HgPb3Se2Te2 [R3m] was studied in r2SCAN, where its ΔH_f equals -0.4 eV/atom.
HfZr₂S₄Se₂ [P3̄m1] was studied in rev-vdW-DF2, where its ΔH_f equals -1.6 eV/atom.
Within RPA@r2SCAN, IrPtNi₂Al₄ [R3̄m] is found to have a ΔH_f of -0.8 eV/atom.
Within PBEsol, Cd₄LaZn [Pmma] is found to have a ΔH_f of -0.2 eV/atom.